DFT results

Task: estimate the r²SCAN+rVV10 result for a surface Ru atom (bonded to 9 Ru, and to C of the adsorbate; level with the adsorbate-free surface's top heavy atom; one of 3 alike) beside the adsorbed product of the step OMe* → O* + CH3* (earlier: OMe is adsorbed alone) on bare Ru(0001) (coverage 0.99 per nm²) (remark: the product may have lower forms).
Answer: minimum bond distance r$_{min}$(Ru–Ru) 2.59 Å, upper end of the Ru–Ru bond-length range 2.75 Å and distance from surface Ru to the bonded C atom of the adsorbate 2.28 Å